Computed values

Crystal & Theory & Remark & Thermodynamic energy threshold E$_{thr}$ at 0 K [eV] \\
\hline
gas-phase dissociative electron attachment e⁻ + Si(OMe)2(OEt) → Si(OMe)2 + OEt⁻ & CCSD(T)//ωB97X-D3(BJ) & not checked against measurements & 1.18 \\